First-principles data

DFT-LDA predicts that the (1 1 0) face of Rh$_{4}$CoAl$_{5}$ in P4/mmm (8.3 Å film) (remark: doubtful) has a vacuum work function of 4.9 eV.

HSE12s gives the (1 1 0) face of ordered Ta$_{0.25}$Nb$_{0.75}$Ru in P4/mmm (4.3 Å film) a vacuum work function of 4.4 eV.

DFT (PBEsol) gives the (0 1 0) face of La$_{3}$Pd$_{2}$Au$_{3}$ in Cmcm (10.5 Å film) a vacuum work function of 2.7 eV.

MGGAC gives the (1 0 1) face of CaCoSb$_{2}$ in P4/nmm (7.8 Å film) a vacuum work function of 4.8 eV.

r2SCAN meta-GGA predicts that the (1 0 1) face of Y$_{5}$Ru$_{4}$Ni in P4/mmm (13.2 Å film) has a vacuum work function of 3.2 eV.

r2SCAN+SOC predicts that the (10$\bar{1}$0) face of Sr$_{6}$RhSb$_{2}$ in P$\bar{6}$2m (22.5 Å film) has a vacuum work function of 2.4 eV.

HSE06 hybrid DFT gives the (1 1 0) face of In$_{3}$Te in P4/mmm (11.1 Å film) a vacuum work function of 4.1 eV.

HSE06 hybrid DFT gives a (100)-oriented slab of InSnBi (about 9 Å thick, with Au for the outermost In) a vacuum work function of 4.3 eV.

BEEF-vdW predicts that the (010) surface of URuB4 in Cmmm (14.0 Å film) has a vacuum work function of 3.5 eV.

r2SCAN+SOC gives the (1 1 0) face of MoCu$_{4}$ in I4/mmm (7.2 Å film) a vacuum work function of 4.4 eV.

HSE06 hybrid DFT predicts that a (010) film of NbMo4 (about 9 Å thick ({110} on the underlying cubic axes), with W for the outermost Mo) has a vacuum work function of 4.9 eV.

HSE06 hybrid DFT gives the (1 0 0) face of SrCuPtGe$_{2}$ in I$\bar{4}$m2 (6.4 Å film) a vacuum work function of 3.7 eV.